According to DFT (r2SCAN), a (110)-oriented NaH$_{3}$ZnO$_{3}$ surface (space group No. 106) (7.6 Å film) has an electron affinity χ of 2.73 eV.
At the r2SCAN+rVV10 level, a freestanding sheet of CoTeBr (space group No. 12) (2 layers) shows an electron affinity χ of 4.46 eV.
According to DFT (r2SCAN), the (110) surface of Tl2Pb2Se3 (space group C2/m) (8.2 Å film) has an electron affinity χ of 3.30 eV.
According to DFT (r2SCAN), the (100) surface of Ba2ThS6 (space group P42/nmc) (10.9 Å film) has an electron affinity χ of 3.09 eV.
According to r2SCAN+D3(BJ), a freestanding sheet of As$_{2}$O$_{3}$ (space group No. 5) (4 layers) has an electron affinity χ of 2.27 eV.
According to MS-PBEl, a sheet of MnNiS4 (space group C2/m) (1 layer) has an electron affinity χ of 5.58 eV.
At the HSE12 level, a (11$\bar{2}$0)-oriented InAl$_{2}$P$_{2}$Sb surface (space group No. 156) (6.1 Å film) (remark: doubtful: this k-mesh is coarse for a metal) shows an electron affinity χ of 4.58 eV.
At the DFT (LDA) level, the (001) surface of scheelite-type BaWO4 (space group I41/a) (9.4 Å film) shows an electron affinity χ of 2.81 eV.
At the DFT (r2SCAN) level, a (11$\bar{2}$0)-oriented InAl$_{4}$AsSb$_{4}$ surface (space group No. 160) (4.3 Å film) shows an electron affinity χ of 3.62 eV.
According to TM, a (110)-oriented LaInPo$_{2}$ surface (space group No. 38) (9.7 Å film) has an electron affinity χ of 3.31 eV.
At the HSE06+D3 level, a freestanding sheet of palladium tin selenide PdSnSe$_{4}$ (space group No. 12) (1 layer) shows an electron affinity χ of 4.97 eV.
According to hybrid DFT (HSE06), a (010)-oriented Cs$_{2}$Pb$_{2}$STe$_{2}$ surface (space group No. 12) (13.1 Å film) has an electron affinity χ of 1.97 eV.
At the DFT (PBEsol) level, the (010) surface plane of rubidium sodium manganese oxide Rb$_{2}$NaMnO$_{4}$ (space group No. 11) (8.9 Å film) shows an electron affinity χ of 2.73 eV.
According to DFT (r2SCAN), a (001)-oriented SiSn surface (space group No. 95) (4.5 Å film, hydrogen-capped) has an electron affinity χ of 3.08 eV.
According to DFT (r2SCAN), a (100)-oriented In$_{4}$AlPSb$_{4}$ surface (space group No. 44) (8.9 Å film) has an electron affinity χ of 3.79 eV.
At the HSE03 level, a (010)-oriented SnGe$_{2}$SeTe$_{2}$ surface (space group No. 8) (4.2 Å film) shows an electron affinity χ of 3.79 eV.
At the DFT (r2SCAN) level, a (100)-oriented Ag$_{3}$AsS$_{4}$ surface (space group No. 31) (7.7 Å film) shows an electron affinity χ of 4.19 eV.
According to sX-LDA, a (10$\bar{1}$0)-oriented Ca$_{3}$STe$_{2}$ surface (space group No. 194) (3.7 Å film) has an electron affinity χ of 3.14 eV.
At the DFT (LDA) level, the (0 1 0) facet of RbK₂SnSb₃ (space group Cm) (4.3 Å thin film) shows an electron affinity χ of 2.73 eV.
According to hybrid DFT (HSE06), a (100)-oriented orthorhombic In$_{2}$W$_{3}$O$_{12}$ surface (13.5 Å film) has an electron affinity χ of 3.70 eV.
At the DFT (r2SCAN) level, a (100)-oriented Cd$_{4}$MnS$_{4}$Se surface (space group No. 82) (18.3 Å film) shows an electron affinity χ of 4.71 eV.
According to DFT (LDA), a (100)-oriented AgZnAsO$_{4}$ surface (space group No. 82) (7.5 Å film) has an electron affinity χ of 5.77 eV.
At the HISS level, a (100) film of YInGaN3 (about 11 Å thick (on the ordered crystal's own axes), with P for the outermost N) (remark: doubtful: this k-mesh is coarse for a metal) shows an electron affinity χ of 5.32 eV.
At the DFT (PBEsol) level, the (110) surface plane of tin germanide SnGe$_{5}$ (space group No. 36) (12.3 Å film, hydrogen-capped) shows an electron affinity χ of 3.62 eV.